Computed values

Calculations on ordered Mg0.8Zn0.2O in I4/m with HSE06@PBE yield a calculated band gap Eg of 4.98 eV.